Computed values

CsRb3H4 (space group Pm-3m); PBE+D3; CBM effective mass: 0.49 m_0
zinc-blende BeS (space group F-43m), (110) surface, 15.5 Å film; HSE06@PBE; CBM depth below vacuum: 3.29 eV
WGe2SiO8 (space group Cmm2), neutral missing oxygen atom (v_O) (site 2 of 4), 24-site supercell, all Δμ = 0 relative to the elemental phases; PBE (remark: doubtful: it includes the strain energy of another functional's geometry); E_form: 3.88 eV
yttrium niobium oxide (YNbO4) (space group P2/c), (0 0 1) surface plane, t_film = 5.3 Å; PBEsol; CBM depth below vacuum: 3.15 eV
copper silver indium sulfide (CuAg3In4S8) (space group Pm); PBEsol; theoretical density: 4.958 g/cc; mean NN distance: 2.395 Å; unit-cell edge length a: 6.948 Å; lattice parameter b: 8.055 Å; cell length c: 7.019 Å; angle between the a and c axes of the conventional cell: 109.9 deg
PbCd2Zn3Se6 (space group Cm); PBE; mean Cd–neighbor distance (4 nearest neighbors): 2.690 Å
hafnium niobium nitride (HfNbN2) (space group C2/m), (0 1 0) surface plane, t_film = 7.7 Å; PBEsol; mean density of states in a window of roughly ±0.2 eV centred on EF: 0.606 states/eV per atom
FeTeS (space group P21/c); LDA (remark: doubtful); mean density of states in a window of roughly ±0.4 eV centred on EF: 0.553 states/eV per atom
FePCl (space group Pmn21), neutral iron interstitial (Fe_i), simulation box of 24 atoms; PBE; total magnetization of the cell: 2.001 Bohr magnetons; maximum atom-resolved spin moment: 1.397 Bohr magnetons
β-GaS, isolated sheet, 1-layer slab; LDA; CBM effective mass: 0.54 m_0
tantalum selenide (TaSe2) (space group P63/mmc), isolated sheet, N = 5 layers; LDA; energy of cleavage: 0.24 J/m²
CdMgAl2Ga2O8 (space group Imm2); LDA; mixing energy relative to CdMgGa4O8 and CdMgAl4O8 in the F-43m structure: 4.711 meV atom⁻¹
GeSi2 (space group I-4m2), (1 0 0) surface plane, H-terminated 7.9 Å slab; rev-vdW-DF2; valence band maximum below the vacuum level: 4.84 eV
YCI (space group C2/m); r2SCAN+rVV10; mean density of states in a window of roughly ±0.2 eV centred on EF: 0.292 states/eV per atom
Ga4Sb3As (space group P-43m); MACE-MPA-0 (machine-learned potential); highest Γ-point phonon frequency of the simulation cell: 218.2 1/cm; mixing energy relative to GaAs and GaSb in the F-43m structure: 15.70 meV atom⁻¹
CdZn3S2Se2 (space group P3m1); PBEsol; elastic tensor component C13: 41.86 GPa; elastic tensor component C33: 129.0 GPa; elastic tensor component C44: 20.68 GPa